Crystal, Symmetry, System, Theory, Magnetic moment [μB/atom]
rhombohedral Mn-Pt-Zn compound MnPt2Zn, "R-3m, no. 166", -, DFT (r2SCAN), 0.0
hexagonal Ti-Co compound Ti3Co13, "P-6m2, no. 187", P = 8 GPa, DFT-PBEsol, 0.9